Compound; Space group; Functional; Remark; Enthalpy of mixing ΔH_mix from the Cm end members Ni3Fe2Co and Ni3Fe2Pt [meV/atom]
triclinic Co1 Fe4 Ni6 Pt1; P1; BEEF-vdW; doubtful: it includes the strain energy of another functional's geometry; 4.557